DFT results

| crystal | symmetry | case | functional | remark | result |
|---|---|---|---|---|---|
| Hf3Zr3P2As2 | Cm, no. 8 | - | MS0 | - | mean density of states in a window of roughly ±0.4 eV centred on E_F 0.549 states/eV per atom |
| Zr3Pd2Zn | P4mm, no. 99 | In-on-Pd substitution (13-fold site), 1 in 8 | DFT (r2SCAN) | - | mean density of states in a window of roughly ±0.4 eV centred on E_F 0.684 states/eV per atom |
| L12 TiPd3 | Pm-3m, no. 221 | Au-on-Ti substitution, 1 in 8 | vdW-DF3-opt1 | doubtful | mean density of states in a window of roughly ±0.4 eV centred on E_F 0.441 states/eV per atom |
| MnPt5P | P4/mmm | Au substituting for Pt (11-fold site), 1 in 20 | DFT (r2SCAN) | - | mean density of states in a window of roughly ±0.4 eV centred on E_F 0.357 states/eV per atom; spin polarization near the Fermi level 21.73 %; max. atomic spin moment m_s 4.313 μ_B |
| L12 Ni3Al | - | Li-on-Ni substitution, 1 in 24 | DFT (r2SCAN) | - | mean density of states in a window of roughly ±0.4 eV centred on E_F 0.641 states/eV per atom; spin polarization near the Fermi level -44.93 %; total spin moment per cell 5.858 μ_B; max. atomic spin moment m_s 0.375 μ_B |
| ZrNi4P2 | P4_2/mnm, no. 136 | Hf-on-Zr substitution, 1 in 4 | DFT (r2SCAN) | doubtful: the average over energy may be far from the value at the Fermi level itself, and can even change the other way | mean density of states in a window of roughly ±0.4 eV centred on E_F 0.671 states/eV per atom |
| Sr3CaFe4O12 | P4/mmm, no. 123 | Zn-on-Fe substitution, 1 in 8 | DFT (r2SCAN) | - | mean density of states in a window of roughly ±0.4 eV centred on E_F 0.115 states/eV per atom; spin polarization near the Fermi level 20.92 %; total spin moment per cell 25.85 μ_B; max. atomic spin moment m_s 3.296 μ_B |
| La7Bi3N2 | I4/mmm, no. 139 | - | hybrid DFT (HSE06) | - | mean density of states in a window of roughly ±0.4 eV centred on E_F 0.615 states/eV per atom |
| V4Se7S | P3m1, no. 156 | - | HSE06+D3(BJ) | - | mean density of states in a window of roughly ±0.4 eV centred on E_F 0.302 states/eV per atom; spin polarization near the Fermi level 44.38 %; max. atomic spin moment m_s 1.516 μ_B |
| HfRh6Sn | P4/mmm, no. 123 | Pb-on-Sn substitution, 1 in 4 | DFT (r2SCAN) | - | mean density of states in a window of roughly ±0.4 eV centred on E_F 0.841 states/eV per atom |
| Ti5ZnAl2 | C2/m, no. 12 | - | vdW-DF2 | - | mean density of states in a window of roughly ±0.4 eV centred on E_F 1.012 states/eV per atom |
| Sc5Se8 | C2/m | - | DFT (PBEsol) | - | mean density of states in a window of roughly ±0.4 eV centred on E_F 0.316 states/eV per atom |
| L12 PtNi3 | Pm-3m | Ga substituting for Pt, 1 in 8 | DFT (r2SCAN) | - | mean density of states in a window of roughly ±0.4 eV centred on E_F 1.002 states/eV per atom; spin polarization near the Fermi level -67.10 %; max. atomic spin moment m_s 0.853 μ_B |
| Mn2Fe4PdNi5 | P2/m | neutral Fe vacancy (next to 2 Fe, 2 Mn and 8 Ni), 24-atom cell | DFT (PBEsol) | - | mean density of states in a window of roughly ±0.4 eV centred on E_F 1.137 states/eV per atom; spin polarization near the Fermi level -2.23 %; total spin moment per cell 35.4 μ_B; max. atomic spin moment m_s 3.233 μ_B |
| Pt12InSn3 | P4/mmm, no. 123 | Ni-on-Pt substitution (site 1 of 5), 1 in 24 | DFT (r2SCAN) | - | mean density of states in a window of roughly ±0.4 eV centred on E_F 0.433 states/eV per atom |
| Ba2Ir3O9 | I23, no. 197 | Fe-on-Ir substitution, 1 in 6 | DFT (r2SCAN) | - | mean density of states in a window of roughly ±0.4 eV centred on E_F 0.422 states/eV per atom; spin polarization near the Fermi level 14.73 %; total spin moment per cell 1.03 μ_B; max. atomic spin moment m_s 2.759 μ_B |
| HfMn2Ga5 | C2/m | - | DFT (PBEsol) | doubtful: it relaxed to a cell whose proportions differ from the given one's by over 8% | mean density of states in a window of roughly ±0.4 eV centred on E_F 0.418 states/eV per atom; spin polarization near the Fermi level -11.67 %; max. atomic spin moment m_s 2.317 μ_B |
| Zr3Rh2PdAl3 | P31m, no. 157 | Mn-on-Rh substitution, 1 in 6 | HSE12 | - | mean density of states in a window of roughly ±0.4 eV centred on E_F 0.344 states/eV per atom |
| PuGa6 | P4/nbm | - | GAM | not the ground state | mean density of states in a window of roughly ±0.4 eV centred on E_F 1.192 states/eV per atom; spin polarization near the Fermi level 71.73 %; max. atomic spin moment m_s 5.388 μ_B |
| Mg8LaSb6 | R-3, no. 148 | - | DFT (r2SCAN) | - | mean density of states in a window of roughly ±0.4 eV centred on E_F 0.222 states/eV per atom |
| CoCuAl4 | P3m1 | Ga substituting for Al (next to 9 Al and 3 Cu), 1 in 16 | DFT (r2SCAN) | - | mean density of states in a window of roughly ±0.4 eV centred on E_F 0.395 states/eV per atom; spin polarization near the Fermi level -22.60 %; total spin moment per cell 3.645 μ_B; max. atomic spin moment m_s 1.048 μ_B |
| RhInBi | F-43m, no. 216 | Ir-on-Rh substitution, 1 in 8 | DFT (LDA) | - | mean density of states in a window of roughly ±0.4 eV centred on E_F 0.460 states/eV per atom |
| Zr3CoAl3Sn2 | P31m, no. 157 | neutral Al vacancy, 27-atom cell | DFT (PBEsol) | doubtful: the cells may be in different spin or electronic states, so their differences needn't come from the stated change | mean density of states in a window of roughly ±0.4 eV centred on E_F 0.690 states/eV per atom |
| CdSiAs2 | P-4m2, no. 115 | B-on-Si substitution, 1 in 8 | hybrid DFT (HSE06) | - | mean density of states in a window of roughly ±0.4 eV centred on E_F 0.223 states/eV per atom |